Formula, Space group, Case, Functional, Remark, Result
NaBaHgSb, "F-43m, no. 216", -, RPA@r2SCAN, -, E_form -0.78 eV atom⁻¹
GeWS2Se2, C2/m, -, rVV10, without LO-TO splitting, top zone-centre optical mode 329 cm-1
Ba4Co2AuZn, "P-6m2, no. 187", -, PBEsol, -, atomic volume 34.0 Å3/atom
Ba4Zr3Se10, "I4/mmm, no. 139", -, GW (G₀W₀@HSE06), -, calculated direct band gap 1.276 eV
CsYHgSe3, "Cmcm, no. 63", "+1.5% uniaxial strain along [010], other dimensions held", vdW-DF-C09, -, hole conductivity effective mass (directional harmonic mean) 0.438 m0
NbSeS, "P3m1, no. 156", -, rev-vdW-DF2, -, "density of states within about 0.4 eV of the Fermi energy 0.529 states/eV per atom; E_rel (reference: P-3m1 ordering, 25% unlike pairs) -1.861 meV/atom"
YCo2B2, "I4/mmm, no. 139", -, r2SCAN, -, E_form -0.55 eV atom⁻¹
LaYAsSb, "R3m, no. 160", -, r2SCAN, -, calculated electronic band gap 0.00 eV